Calculated properties

B2GP-PLYP-D3(BJ)//ωB97X-D3(BJ) run on gaseous Se(SiH3), name: (silyl)selenium (remark: not checked against measurements) finished: VIE = 9.28 eV, adiabatic ionisation energy = 9.04 eV, VEA = 2.42 eV, EA_adiab = 2.59 eV, E(neutral) − E(anion) at the anion's equilibrium geometry = 2.77 eV
ωB97M-V//ωB97X-D3(BJ) run on gaseous TeO(OH), name: hydroxooxotellurium (remark: not checked against measurements) finished: VIE = 8.90 eV, adiabatic ionisation energy = 8.78 eV, VEA = 1.42 eV, EA_adiab = 1.68 eV, E(neutral) − E(anion) at the anion's equilibrium geometry = 1.83 eV
PBE0-D3(BJ)//ωB97X-D3(BJ) run on gaseous CF3SF5, name: trifluoromethylsulfur pentafluoride finished: VIE = 13.51 eV
ωB97M-V//ωB97X-D3(BJ) run on gaseous MgCl(NMe2), name: chloro(dimethylamido)magnesium (remark: not checked against measurements) finished: VIE = 7.84 eV, adiabatic ionisation energy = 7.58 eV, VEA = 0.06 eV, EA_adiab = 0.66 eV, E(neutral) − E(anion) at the anion's equilibrium geometry = 1.33 eV
r2SCAN-D4//ωB97X-D3(BJ) run on gaseous SrMe, name: methylstrontium (remark: not checked against measurements) finished: VIE = 5.12 eV, adiabatic ionisation energy = 5.09 eV, VEA = 0.73 eV, EA_adiab = 0.75 eV, E(neutral) − E(anion) at the anion's equilibrium geometry = 0.75 eV
PBE0-D3(BJ)//ωB97X-D3(BJ) run on gaseous Fe(C4H6)(CO)2, name: (butadiene)dicarbonyliron (remark: not checked against measurements; a ground state's spin is unsure) finished: VIE = 7.52 eV, adiabatic ionisation energy = 6.82 eV, VEA = 1.14 eV, EA_adiab = 1.63 eV
ωB97M-V//ωB97X-D3(BJ) run on gaseous ZrCpH2, name: (cyclopentadienyl)dihydridozirconium (remark: not checked against measurements) finished: VIE = 6.59 eV, adiabatic ionisation energy = 6.30 eV, VEA = 0.40 eV, EA_adiab = 0.65 eV, E(neutral) − E(anion) at the anion's equilibrium geometry = 0.76 eV
B2GP-PLYP-D3(BJ)//ωB97X-D3(BJ) run on gaseous HCOOMe, name: methyl formate finished: VIE = 11.12 eV, adiabatic ionisation energy = 10.72 eV
CCSD(T)//ωB97X-D3(BJ) run on gaseous CoMe(CO), name: carbonyl(methyl)cobalt (remark: not checked against measurements) finished: VIE = 8.46 eV, adiabatic ionisation energy = 7.96 eV, VEA = 1.05 eV, EA_adiab = 1.37 eV, E(neutral) − E(anion) at the anion's equilibrium geometry = 1.46 eV
PBE0-D3(BJ)//ωB97X-D3(BJ) run on gaseous Fe(acac), name: (acetylacetonato)iron (remark: not checked against measurements; a ground state's spin is unsure) finished: VIE = 6.54 eV, adiabatic ionisation energy = 6.18 eV, EA_adiab = 0.49 eV
ωB97M-V//ωB97X-D3(BJ) run on gaseous GeH3Et, name: ethylgermane (remark: not checked against measurements) finished: VIE = 10.51 eV, adiabatic ionisation energy = 9.38 eV
B2GP-PLYP-D3(BJ)//ωB97X-D3(BJ) run on gaseous HfBr2, name: hafnium dibromide (remark: not checked against measurements) finished: VIE = 7.88 eV, adiabatic ionisation energy = 7.32 eV, VEA = 1.35 eV, EA_adiab = 1.43 eV, E(neutral) − E(anion) at the anion's equilibrium geometry = 1.53 eV